First-principles data

PBEsol run on CrTiHfN3 in P3m1 finished: volume = 9.7 Å³ per atom
WC run on Pb3C2Ge in P3m1, +1.5% biaxial strain in the (0001) plane, other dimensions held finished: density of states within about 0.2 eV of the Fermi level = 0.244 states/eV per atom
rSCAN run on Sc5BN6 in P3m1 (remark: doubtful) finished: hole mass (harmonic mean over directions) = 3.080 m_e
PBEsol run on Ca6BiPbN2 in Fm-3m finished: density of states within about 0.2 eV of the Fermi level = 0.461 states/eV per atom, shear modulus (Hill average) = 43.49 GPa, Young's modulus (Hill average) = 104.2 GPa, elastic constant C11 = 110.8 GPa, elastic constant C12 = 30.77 GPa, elastic constant C44 = 45.99 GPa
r2SCAN run on HfSiO4 in F-43m (remark: doubtful) finished: hole mass (harmonic mean over directions) = 1.957 m_e
r2SCAN run on zinc-blende AlP in F-43m, +0.75% biaxial strain in the (001) plane finished: volume = 20.7 Å³ per atom
PBE+D3(BJ) run on Ga4Se3S in P3m1 finished: electron effective mass = 0.13 electron masses
PBE run on PtNiGeSi in Pm, biaxial ε∥ = -1.2%, (001) plane finished: volume = 14.4 Å³ per atom
revPBE run on InAlSbAs in R3m finished: volume = 30.2 Å³ per atom
PBEsol run on MnFePd6 in Fm-3m, -1.5% biaxial strain in the (001) plane finished: density of states within about 0.2 eV of the Fermi level = 0.751 states/eV per atom, largest spin moment on one atom = 3.810 μB, energy relative to the unstrained cell = 4.358 meV/atom, mean in-plane stress, positive in tension = -3.449 GPa
MACE-MPA-0 (machine-learned potential) run on Co7PtPd6 in P4/mmm finished: lowest optical phonon at the zone centre (negative if imaginary) = 39.66 cm⁻¹
PBEsol run on Ba2PbZr3O9 in P4/mmm, under 10 GPa pressure finished: lattice constant a = 4.094 Å, lattice constant c = 12.28 Å, density = 7.259 g/cm³, mean distance to the nearest neighbour = 2.213 Å, shortest distance from Zr to its first shell of neighbours = 2.025 Å, longest distance from Zr to its first shell of neighbours = 2.058 Å
SevenNet-l3i5 (machine-learned potential) run on K2BiNbO6 in Fm-3m finished: longitudinal speed of sound in a polycrystal = 6.520 km/s, transverse speed of sound in a polycrystal = 3.855 km/s, elastic Debye temperature = 524.3 K
PBEsol run on BaSrHf2O6 in P4/mmm, under biaxial strain of +2% in the (001) plane, other dimensions fixed (remark: doubtful) finished: hole mass (harmonic mean over directions) = 1.285 m_e
r2SCAN run on Pd2Ge in P63/mmc, under 4.5 GPa pressure finished: density of states within about 0.2 eV of the Fermi level = 0.473 states/eV per atom
PET-MAD-S 1.6 (machine-learned potential) run on InGa2Al2Sb5 in R3m, biaxial ε∥ = -1%, (0001) plane finished: energy relative to the unstrained cell = 2.013 meV/atom, mean in-plane stress, positive in tension = -1.065 GPa
PBE run on Ta3AlC2 MAX phase, biaxial ε∥ = +2%, (0001) plane finished: density of states within about 0.4 eV of the Fermi level = 0.261 states/eV per atom
PBEsol run on Cu5NiSn2 in Pmm2, uniaxial [001] strain of +1.2% finished: volume = 13.6 Å³ per atom
PBEsol run on Li2TaNbO6 in R3, uniaxial [0001] strain of +1% finished: mean transverse strain = -0.280 %
PBEsol run on TaCrN2 in P-6 finished: density of states within about 0.4 eV of the Fermi level = 0.503 states/eV per atom, spin polarisation near the Fermi level = 56.23 %, largest spin moment on one atom = 1.471 μB
PET-OMat-S (machine-learned potential) run on TaWRu in P3m1 (remark: without LO-TO splitting) finished: highest zone-center phonon = 187 cm⁻¹
PET-MAD-S 1.6 (machine-learned potential) run on TiTa5Al2C4 in P3m1, uniaxial [11-20] strain of -1.6% finished: volume = 13.0 Å³ per atom
LDA run on SiGe in R-3m finished: lattice constant a = 3.901 Å, lattice constant c = 19.07 Å, density = 3.993 g/cm³, mean distance to the nearest neighbour = 2.360 Å, shortest distance from Si to its first shell of neighbours = 2.332 Å, longest distance from Si to its first shell of neighbours = 2.387 Å
PBE run on SnPb3C2Ge2 in Pmm2 finished: density of states within about 0.2 eV of the Fermi level = 0.303 states/eV per atom
PBEsol run on CdZn9 in Amm2, biaxial ε∥ = -1.5%, (001) plane (remark: doubtful) finished: energy relative to the unstrained cell = 2.054 meV/atom
LDA run on WMo3S8 in Imm2 finished: hole mass (harmonic mean over directions) = 0.664 m_e
PBE run on C15 ZrMn2 finished: magnetic moment = 0.45 μB per atom
LDA run on InAl3N4 in P3m1 finished: hole mass (harmonic mean over directions) = 0.684 m_e
LDA run on Na2Si2O5 in P4/mmm, biaxial ε∥ = -1%, (100) plane finished: energy relative to the unstrained cell = 0.006 meV/atom, mean in-plane stress, positive in tension = -0.462 GPa
PET-MAD-S 1.6 (machine-learned potential) run on CsGeClI2 in P4/mmm finished: formation energy = -1.20 eV per atom
r2SCAN run on Ti2CN in R-3m, lattice fixed to that of Hf2CN finished: density of states within about 0.2 eV of the Fermi level = 0.438 states/eV per atom, mean Fermi velocity = 4.734 10⁵ m/s
LDA+U run on Cr2O3 in R-3c finished: largest spin moment on one atom = 2.772 μB; vs lab value: ordered moment 2.8 μB (corundum, for Cr, neutron diffraction)